First-principles data

Within HSE06 hybrid DFT, BaSnF₆ (barium hexafluorostannate) [Fm-3m] (biaxially strained by -1.6% in the (111) plane) is found to have a cell length a of 9.100 Å, a ρ of 3.265 g cm⁻³, an average nearest-neighbor distance ⟨dNN⟩ of 2.049 Å, a shortest center-to-vertex distance in the Sn coordination polyhedron of 1.974 Å, a maximum first-shell Sn–neighbour separation r_max of 1.974 Å and an out-of-plane strain normal to (111) of 2.518 %.

Within SCAN+rVV10, tetragonal molybdenum monoboride (under 4 GPa pressure) is found to have an electronic DOS in a window of about ±0.2 eV centered on the Fermi energy of 0.300 states/eV per atom.

Within DFT (PBEsol), PbOsF₆ [R-3m] is found to have a formation enthalpy of -1.87 eV per atom.

Ag₂InGaSeTe₃ [Cm] (Cm configuration, 50% heteroatomic pairs) was studied in MACE-MPA-0 (machine-learned potential), where its formation enthalpy equals -0.32 eV per atom.

Within PBEsol+SOC, LiTmNiSn [F-43m] is found to have a net magnetic moment μ of 0.36 μ_B/atom.

Within r2SCAN meta-GGA, Ti2Ir2Co2CdGa [P-4m2] is found to have a Poisson's ratio (Voigt–Reuss–Hill average) of 0.318, a longitudinal wave speed cL in a polycrystal of 5.317 km s⁻¹, a speed of sound (shear waves, polycrystal) of 2.748 km s⁻¹ and an elastic Debye temperature θD of 380.6 K.

Mo₂S₂SeTe [P3m1] (biaxially strained by -1% in the (0001) plane) was studied in DFT-LDA, where its harmonic average of the effective mass of holes over crystal directions equals 1.182 mₑ.

Mo₂CAs [Pmm2] was studied in MACE-MPA-0 (machine-learned potential) (remark: doubtful: it relaxed to a cell whose proportions differ from the given one's by over 8%), where its lowest zone-center optical phonon frequency (negative if imaginary) equals 37.74 1/cm.

AgAl₃ [P6₃/mmc] (using the RuAl₃ cell parameters) was studied in r2SCAN meta-GGA, where its calculated energy band gap equals 0.00 eV.

Co₅Ni₃ [Cmmm] was studied in DFT (PBEsol), where its net magnetic moment μ equals 1.24 μ_B/atom.

Within r²SCAN-L, ordered Hf₀.₅Ti₂.₅Sn₂ [P4/m] (biaxially strained by +0.75% in the (001) plane) is found to have a calculated energy band gap of 0.00 eV.

Within PBEsol+DMFT, Ni₂AgS₄ [P2/m] (under 6 GPa pressure) is found to have a maximum long-time d-shell magnetic moment in the paramagnetic phase of 0.106 μB, a largest instantaneous d-electron local moment of 1.113 μB and a quasiparticle mass renormalisation of 1.139.

AgBi₂ [P-3m1] (using the HgBi₂ cell parameters) was studied in PBEsol+D3, where its electronic DOS in a window of about ±0.2 eV centered on the Fermi energy equals 0.666 states/eV per atom.

Within DFT (PBEsol), CrPd₉Au₂ [I4/mmm] is found to have an electronic DOS in a window of about ±0.4 eV centered on the Fermi energy of 1.252 states/eV per atom, a spin polarization ratio near the Fermi energy of 22.15 % and a highest spin magnetic moment among all atomic sites of 2.775 μB.

Within MACE-MPA-0 (machine-learned potential), BaSrCrSnO₆ [F-43m] is found to have a volume of 13.2 Å^3/atom.

As₂SSe₂ [R-3m] (uniaxially strained by -1.2% along [11-20]) was studied in r²SCAN+D3(BJ), where its ΔE vs. the undeformed cell equals 1.162 meV atom⁻¹ and its applied uniaxial stress (σ > 0 for tension) equals -1.385 GPa.